r2SCAN gives an ordered alloy with In substituting for 1 of 16 Mo atoms in molybdenum (Mo) (space group Im3̄m) (neutral Mo15In cell of symmetry Pm-3m, in tension along [100], other stresses relaxed) a spacing of the Mo-Mo neighbours stretched most by the load at 11.2% strain in tension of 3.677 angstrom, a spacing of the Mo-Mo neighbours stretched most by the load at 12.5% strain in tension of 3.733 angstrom and a spacing of the Mo-Mo neighbours stretched most by the load at 15% strain in tension of 3.844 angstrom.